crystal  case  method  remark  nuclear quadrupole coupling constant C_Q of ¹⁷O [MHz]
InGaZnO4 quenched into the amorphous state at 3 K ps⁻¹  O atom (bonded to 2 In, 1 Ga and 1 Zn; 3.63 Å from the defect) at an O vacancy (charge 0; the missing O was bonded to 1 In and 2 Ga; nearest metals Ga at 1.7 Å, In at 1.9 Å, Ga at 2.4 Å, In at 3.3 Å and Ga at 3.4 Å)  HSE06 on r2SCAN geometries  such values missed their lab check; a learned potential made the glass  -3.28